NbMoO4 [Cmmm] was studied in r2SCAN+U, where its K0 equals 222 GPa. Within PBEsol, Ir6O19Sr4 [I23] is found to have a net magnetization of 0.00 μB/atom. Within r²SCAN, Pt5SiZr [P4/mmm] is found to have a net magnetization of 0.00 μB/atom. kesterite Ag2GeS4Zn (elements: metals) was studied in r²SCAN, where its lowest antisite pair formation energy equals 0.57 eV.